Computed values

amorphous Ga-Zn mixed oxide with a molar Ga-to-Zn ratio of 5:1, O atom (bonded to 3 Ga; 3.12 Å from the defect) at interstitial H (charge -1; as a hydroxyl; nearest metals Ga at 2.3 Å, Ga at 2.4 Å, Ga at 2.6 Å, Ga at 2.7 Å and Zn at 3.1 Å)
functional: HSE06 on r2SCAN geometries
remark: such values missed their lab check; a learned potential made the glass; metals trap two of the electrons
oxygen-17 quadrupolar coupling C_Q: 5.62 MHz

aluminum-assisted abstraction MoF6* + Al* → MoF5* + AlF* on Mo(321) precovered with 5.4 Al per nm², 1.11 nm² cell
functional: optB88-vdW//rev-vdW-DF2
remark: the same calculation in rev-vdW-DF2 missed its lab check on clean surfaces' barriers; the clean surface's value is doubtful; further bonds break past the saddle
transition-state energy relative to that on the clean surface, both referenced to the gas phase: 0.68 eV